First-principles data

| Compound | System | Functional | Remark | Result |
|---|---|---|---|---|
| Se-substituted In2O3 (Ia-3, 3.12% of In atoms replaced, dopant density 9.5×10²⁰ cm⁻³) | periodic array of neutral dopants, site beside 6 O, at the undoped r2SCAN lattice, site symmetry 1, no spin-orbit coupling | HSE06 on r2SCAN geometries | not checked against measurements; another form is close in energy, and other methods may prefer it; one dopant per cell can't show mixed charge states | no. of mobile electrons per dopant atom 1 |
| γ-InSe (R3m) with Si on 6.25% of the In sites (1.1×10²¹ cm⁻³) | bulk layered crystal, periodic array of neutral dopants, site beside 3 Se and 1 In (in its layer's upper half, along z), at the undoped r2SCAN+rVV10 lattice, site symmetry 3m, no spin-orbit coupling | HSE06 on r2SCAN+rVV10 geometries | not checked against measurements; another form is close in energy, and other methods may prefer it; one dopant per cell can't show mixed charge states | no. of mobile electrons per dopant atom 1 |
| heavily sulfur-doped GaAlAs2 (P-4m2) with 6.25% arsenic-site substitution (1.4×10²¹ cm⁻³) | ordered alloy, periodic array of neutral dopants, at the undoped r2SCAN lattice, no spin-orbit coupling | r²SCAN | not checked against measurements | no. of mobile electrons per dopant atom 1 |
| selenium-doped 3C-SiC (F-43m) with [Se_C] = 7.6×10²⁰ cm⁻³ (1.56% of that sublattice) | periodic array of neutral dopants, at the undoped r2SCAN lattice, no spin-orbit coupling | HSE06 on r2SCAN geometries | not checked against measurements | no. of mobile electrons per dopant atom 2; computed band gap Eg of the undoped host 2.223 eV |
| α-Ga2O3 (R-3c) with 1.56 at.% of the Ga sublattice occupied by Si (6.5×10^20 cm^-3) | periodic array of neutral dopants, at the undoped r2SCAN lattice, no spin-orbit coupling | LAK on r2SCAN geometries | not checked against measurements | no. of mobile electrons per dopant atom 1 |
| Te-substituted In2O3 (Ia-3, 3.12% of In atoms replaced, dopant density 9.5×10²⁰ cm⁻³) | periodic array of neutral dopants, site beside 6 O, at the undoped r2SCAN lattice, site symmetry 3, no spin-orbit coupling | HSE06 on r2SCAN geometries | not checked against measurements; another form is close in energy, and other methods may prefer it; one dopant per cell can't show mixed charge states | no. of mobile electrons per dopant atom 1 |
| F-43m InSb host with silicon incorporated at 1.56% of the indium lattice positions (2.3×10²⁰ cm⁻³) | periodic array of neutral dopants, at the undoped r2SCAN+rVV10 lattice, no spin-orbit coupling | LAK on r2SCAN geometries | not checked against measurements | no. of mobile electrons per dopant atom 1 |
| β-Ga2O3 (C2/m) containing Ta_Ga defects at 9.5×10²⁰ cm⁻³ (2.5% of all Ga sites) | periodic array of neutral dopants, site beside 6 O, at the undoped r2SCAN lattice, site symmetry m, no spin-orbit coupling | TASK on r2SCAN geometries | not checked against measurements; one dopant per cell can't show mixed charge states | no. of mobile electrons per dopant atom 1 |
| 2H-phase WSe2 (P63/mmc) with 6.25% substitution of Br for Se (dopant density 2.0×10²¹ cm⁻³) | bulk layered crystal, periodic array of neutral dopants, at the undoped r2SCAN+rVV10 lattice, no spin-orbit coupling | LAK on r2SCAN+rVV10 geometries | not checked against measurements | no. of mobile electrons per dopant atom 1 |
| 3C-SiC (F-43m) with Se on 3.12% of the Si sites (1.5×10²¹ cm⁻³) | periodic array of neutral dopants, at the undoped r2SCAN lattice, site symmetry -43m, no spin-orbit coupling | LAK on r2SCAN geometries | not checked against measurements; another form is close in energy, and other methods may prefer it | no. of mobile electrons per dopant atom 2 |
| fluorine-doped anatase TiO2 (I41/amd), 3.12% O-site substitution, 1.8×10²¹ cm⁻³ | periodic array of neutral dopants, at the undoped r2SCAN lattice, no spin-orbit coupling | HSE06 on r2SCAN geometries | not checked against measurements | no. of mobile electrons per dopant atom 1; computed band gap Eg of the undoped host 3.605 eV |
| β-Ga2O3 (C2/m) containing Nb_Ga defects at 6.3×10²⁰ cm⁻³ (1.67% of all Ga sites) | periodic array of neutral dopants, site beside 6 O, at the undoped r2SCAN lattice, site symmetry m, no spin-orbit coupling | TASK on r2SCAN geometries | not checked against measurements; one dopant per cell can't show mixed charge states; dopant states pin the Fermi level, so the carrier count is an estimate | no. of mobile electrons per dopant atom 0.48 |